First-principles data

potassium trithiostannate (space group P-1, triclinic) / HSE / calculated least direct gap 3.38 eV / calculated band gap with spin-orbit coupling 3.38 eV / calculated least direct gap with spin-orbit coupling 3.38 eV
ULi3O4 (space group I4/mmm, tetragonal) / r2SCAN+U / bulk modulus 104 GPa
InMgLa4 (space group C2/m, monoclinic) / r²SCAN / elastic constant (C46) -1.2 GPa
Cs2CuAmCl6 (space group Fm-3m) / r2SCAN+rVV10 / field gradient Vzz (Cs) -0.22 ×10²¹ V/m² / field gradient's asymmetry (Cs) 0.00 / quadrupole coupling size (Cs) 0.018 MHz / highest NQR line (Cs) 0.004 MHz / field gradient Vzz (Cu) -0.47 ×10²¹ V/m² / field gradient's asymmetry (Cu) 0.00
GaCuRhTa (space group F-43m, cubic) / r²SCAN / mean Bader basin volume (Ta) 13.7 Å³ / mean Bader basin volume (Rh) 18.2 Å³ / mean Bader basin volume (Cu) 12.4 Å³ / mean Bader basin volume (Ga) 13.1 Å³
In5CuS8 (space group C2, monoclinic) / r²SCAN / bulk modulus 35 GPa
Ga2TeS2 (space group I41md, tetragonal) / HSE / calculated least direct gap 3.14 eV / calculated band gap with spin-orbit coupling 2.87 eV / calculated least direct gap with spin-orbit coupling 2.94 eV
C6H10CoN2O8 (space group C2/c, monoclinic) / r2SCAN+U+rVV10 shifted to the HSE06 gap / onset of direct absorption at 1 per μm 3.70 eV / calculated onset above band gap 0.10 eV / onset of direct absorption at 10 per μm 4.01 eV / direct absorption at 589 nm 0.00 per μm / efficiency of an ideal solar cell 0.5 μm thick by direct absorption 0.6 %
VZrAgO5 (space group C2/c, monoclinic) / r²SCAN / field gradient Vzz (V) 0.56 ×10²¹ V/m² / field gradient's asymmetry (V) 0.18 / quadrupole coupling size (V) 0.707 MHz / highest NQR line (V) 0.151 MHz
Pd5Ge (space group C2/m, monoclinic) / r²SCAN / shear modulus 39.5 GPa / Young's modulus 110 GPa / Poisson ratio 0.39 / density 11.2 g/cm³ / hydrostatic bulk modulus 171 GPa / universal anisotropy index 4.3
K2UBrCl6 (space group P1) / r2SCAN+U / sizes of spin moments (with spin-orbit coupling, U) 1.03 μB / net spin moment (with spin-orbit coupling) 0.93 μB per formula unit
Zn3CuTa2 (space group P63/mmc, hexagonal) / r²SCAN / nearest neighbours (Zn–Zn) 2.44 Å / nearest neighbours (Cu–Zn) 2.47 Å / nearest neighbours (Ta–Zn) 2.88 Å
Sn2CuPdLa (space group P21/m, monoclinic) / r²SCAN / unscreened plasma energy of free electrons 4.87 eV / least unscreened plasma energy over polarisations 3.90 eV / lowest plasmon 12.73 eV / plasmonic quality −ε1/ε2 at 633 nm 0.16 / sunlight absorbed by an opaque piece 43 % / daylight through a 10 nm film 34 %
Ru2EuAs2 (space group I4/mmm, tetragonal) / r²SCAN / states at the Fermi level 0.45 per eV per atom
CuNi9Zr2 (space group P4/mmm, tetragonal) / r²SCAN / site moments (Zr) -0.04 μB / site moments (Cu) 0.05 μB
CuUBr6 (space group C2) / r2SCAN+rVV10 / nearest neighbours (Cu–Br) 2.43 Å / nearest neighbours (U–Br) 2.65 Å